TS1 for In-N cleavage of In(OH)2(H2O)-NHIn(OH)2(H2O) (InN cluster model) by HF + H3O⁺ in aqueous solution (3 further explicit waters, etchant at 1 mol/L, its parts already together, a path on which the metal first binds the new group; at this point: In-F forms) was studied in ωB97M-V/SMD//B3LYP-D4, where its In-N Wiberg bond order (bond to the leaving group) equals 0.50 and its Wiberg index of the developing In···F bond equals 0.13.
the first transition state in the aqueous cleavage of the In-N bond of InCl2(H2O)-NHIn(OH)2(H2O) (a cluster model of InN) by H2O2 (keeping its O-O bond) (3 further explicit waters, etchant at 1 mol/L, a path on which the metal first binds the new group; at this point: In-O forms and H transfer) was studied in ωB97M-V/SMD//B3LYP-D4, where its In-N Wiberg bond order (bond to the leaving group) equals 0.46, its IAO charge on the central In atom equals 1.28 e, its q_IAO(leaving N) equals -1.00 e and its Wiberg index of the developing In···O bond equals 0.22.